beta-silicon carbide, Fe dopant on a C site (Fe<sub>C</sub>), q = +3, 2S = 3, relaxed to a structure like Fe_i + adjacent vacancy by r2SCAN -> minimum principal value of the onsite force-constant tensor Φ<sub>ii</sub> of the iron atom 15.6 eV/Å², on-site IFC of Fe (intermediate axis) 22.3 eV/Å², maximum principal value of the onsite force-constant tensor Φ<sub>ii</sub> of the iron atom 22.3 eV/Å²